Calculated properties

Compound, Symmetry, System, Functional, Volume per atom [Å³ per atom]
NiCuAl, Imma, at 3 GPa, hybrid DFT (HSE06), 12.3